{"formula": "chalcopyrite LiInTe2", "sg": "I-42d", "xc": "r2SCAN+rVV10", "ΔEf [eV atom⁻¹]": -0.75}
{"formula": "Ac2FeAlO6", "sg": "No. 127", "xc": "r2SCAN+U", "largest site-resolved magnetic moment [Bohr magnetons]": 3.91, "μ_0M_s [T]": 0.00, "FM stabilisation energy against the most favourable competing order [meV per magnetic atom]": -196}